Simulation summary

Within r2SCAN, V_O+H+F near the interface of amorphous HfO₂ on amorphous SiO₂ (1.2 angstroms inside the HfO₂ (amorphous) from interface 1) (remark: one site in one model; a nearby site is lower; a lower state of another sort isn't counted; a lower structure may be missing; not checked against measurements) is found to have a ΔE of passivation exchanging atoms with molecular H₂ and F₂ (negative means exothermic), E_F = midgap of amorphous HfO₂ of -5.18 eV and a passivation ΔE (exothermic negative) for reaction with HF, Fermi level at gap center of a-HfO₂ of -2.36 eV.